Formula & Case & Theory & Remark & Energy of the transition state relative to the gas-phase reactant [eV] \\
\hline
reaction Co(tmeda)Cl2* → Co(CH3N(CH2)CH2CH2N(CH3)CH3)Cl2* + H* on Si-terminated CoSi2(111) precovered with 16.1 Si per nm² & 1.49 nm² cell, tmeda: tetramethylethylenediamine & r²SCAN+rVV10//rev-vdW-DF2 & the same calculation in rev-vdW-DF2 missed its lab check on clean surfaces' barriers; only an estimate, as no saddle converged; a reactant or product has no intact minimum & -0.02 \\
the reaction NH3* → NH2* + H* on Ir(211) precovered with 1.6 (Cp) per nm² & 1.82 nm² cell & rev-vdW-DF2 & this method missed its lab check on clean surfaces' barriers; any barrier to entering the layer is left out & -0.20 \\
adsorbed Al(C2H5)3 splitting into adsorbed Al(C2H5)2 and adsorbed C2H5 on the Al-terminated (100) facet of RuAl, precovered with 7.4 CO nm⁻² & A = 1.07 nm² & optB88-vdW//rev-vdW-DF2 & the same calculation in rev-vdW-DF2 missed its lab check on clean surfaces' barriers; the barrier may be too high, as the path starts above the reactants' lowest state; the surface itself rearranges; the layer rearranges into a higher form than its reference, and a lower one may exist; any barrier to entering the layer is left out; an earlier saddle may be higher & -0.58 \\
reaction Ru(dmbd)(CO)3* → Ru(CO)3* + dmbd* on Ru(10-15) precovered with 1.2 dmbd per nm² & 1.69 nm² cell, dmbd: 2,3-dimethylbutadiene & rev-vdW-DF2 & this method missed its lab check on clean surfaces' barriers & -3.88 \\